r2SCAN molecular dynamics run on Si0.5Ge0.5(100)-(2×1), with one H on each dimer atom, recoil ejection of SiH from the surface, kick 25° from the outward normal at a random open azimuth to the group SiH as a whole, which has 3 Si-Ge bonds to the surface and whose Si lies 1.47 Å below the highest atom, 1.22 nm² cell at 0 K, one trajectory after a recoil of 8.095 eV finished: normal kinetic energy of SiH at 8.74 fs = 5.58 eV, normal kinetic energy of SiH at 16.92 fs = 3.78 eV, normal kinetic energy of SiH at 29.1 fs = 1.89 eV, normal kinetic energy of SiH at 45.59 fs = 1.02 eV, normal kinetic energy of SiH at 68.07 fs = 0.46 eV, normal kinetic energy of SiH at 100.56 fs = 0.32 eV